Calculated properties

DFT (PBEsol) gives the nonpolar orthorhombic Pbcn polymorph of HfO₂ in which Nb occupies 12.5% of the metal positions and N occupies 6.25% of the anion positions (unstressed, disorder represented by a single Hf₂₈Nb₄O₆₀N₄ quasirandom cell) (remark: not checked against measurements) a shortest edge of the pseudocubic cell of 4.891 Å, a middle edge of the pseudocubic cell of 5.178 Å and a longest edge of the pseudocubic cell of 5.716 Å. DFT (PBEsol) gives Pca2₁ ZrO₂ with 6.25% Ge on the cation sites (coherently strained (001) film, -1% biaxial, disorder represented by one Zr₃₀Ge₂O₆₄ quasirandom cell, single ferroelectric domain, 1-axis long, 3-axis parallel to the fluorite-referenced polarization) (remark: not checked against measurements) a piezoelectric constant d33,f of a clamped film (along its normal) of -3.89 pm/V. B3LYP-D4/C-PCM gives the second intermediate in the aqueous cleavage of the B-N bond of B(NH2)(OH)-NHB(NH2)2 (a cluster model of boron nitride) by OH⁻ (3 further explicit waters, etchant at 1 mol/L, associative path; at this point: adduct) a B-N distance (bond to the leaving group) of 1.691 Å. r2SCAN on r2SCAN+rVV10 geometries predicts that an O atom (in C6H15O3Si; bonded to C and Si; accepting an H bond from O) of the adsorbed product of the step O-H* + Si(OEt)4 → O-Si(OEt)3* + EtOH on SiO₂ (amorphous, 4.1 surface OH per nm²) (surface coverage 0.69 nm⁻²) (remark: one small patch, and a learned potential made the glass; the surface is metastable, as it has a lower form; the product may have lower forms) has a Bader charge of O (ground state) of -1.39 e, a Bader charge of O (with the core hole, counting its charge) of -0.79 e and an adsorbate's gain of Bader electrons with the core hole (which overstates the charge transfer) of 0.10. ωB97M-V//ωB97X-D3(BJ) gives bond scission of CuO⁺ in vacuum leading to separated Cu⁺ and O (remark: not checked against measurements) a dissociation energy at 0 K of 1.26 eV. RPBE//rev-vdW-DF2 gives the reaction Ir(CH2CHCHCH2)Cp(g) → Ir(s) + 9/2 C2H2(g) + H2(g) (remark: this method missed its lab check, putting depositions too far uphill) an electronic reaction energy of 8.19 eV, a reaction free energy with each gas at 1 bar (200 °C) of 4.14 eV, a reaction free energy with each gas at 1 bar (300 °C) of 3.41 eV and a reaction free energy with each gas at 1 bar (400 °C) of 2.68 eV. RPBE ΔSCF on r2SCAN+rVV10 geometries predicts that an O atom (bonded to C, and to 2 Al of the surface) of intact adsorbed acetone on clean NiAl(110) (surface coverage 1.08 nm⁻²) (remark: not checked against measurements) has a core-level O 1s binding-energy shift (relative to O bonded to C in gaseous acetone, after adding the adsorbate-free surface's work function) of -1.95 eV. ωB97M-V without VV10//ωB97X-D3(BJ) gives gaseous SiCl(NMe2)3 (name: chlorotris(dimethylamino)silane) a dipole moment of 2.23 D. DFT-LDA gives anatase TiO2 with 2 Lu for Ti and 1 O vacancy in 12 formula units (lowest arrangement found, stress-free) (remark: the same calculation in r2SCAN+rVV10 missed its lab check; the rutile cell can't hold a distortion that may lower it; these methods wrongly put other TiO2 phases below rutile) an energy relative to the rutile phase of -40.7 meV per formula unit. r2SCAN ΔSCF on r2SCAN+rVV10 geometries gives a surface O atom (bonded to H and 2 Al, and to Ti of the adsorbate; donating 2 H bonds to O; level with the adsorbate-free surface's top heavy atom; one of 3 alike) beside intact adsorbed TiI4 on hydroxylated α-Al2O3(0001), with 15.3 bridging OH per nm² (coverage 0.73 per nm²) (remark: its lab check passed, but had no case like this) a core-level O 1s binding energy (from the vacuum level of the adsorbate-free surface, calibrated to one measured line) of 535.96 eV, a core-level O 1s binding-energy shift (relative to the substrate's own line) of 1.72 eV, an initial-state part of the O 1s shift (relative to the substrate's own line) of 1.67 eV and a final-state (screening) part of the O 1s shift (relative to the substrate's own line) of 0.05 eV. PBEsol on r2SCAN+rVV10 geometries gives the (101̄0) 180° domain wall in wurtzite Al₀.₅₈₃In₀.₄₁₇N (IDB*-type inversion domain wall (zigzag), one random occupation of a 216-site cell) (remark: not checked against measurements) a wall energy of 243 mJ/m². RPBE//rev-vdW-DF2 predicts that the reaction CO2* → CO* + O* on Si-terminated CoSi2(111) precovered with 3.6 CO per nm² (in-plane cell area 1.12 nm²) (remark: any barrier to entering the layer is left out) has an energy of the transition state relative to the gas-phase reactant of 0.75 eV.